Task: estimate the PBEsol result for Ti4In2NO (P-3m1, trigonal).
Answer: density of states at the Fermi level 0.712 states/eV per atom

Task: estimate the PBEsol result for NaScBi2As2 (Pmm2, orthorhombic) (remark: doubtful).
Answer: density of states at the Fermi level 0.418 states/eV per atom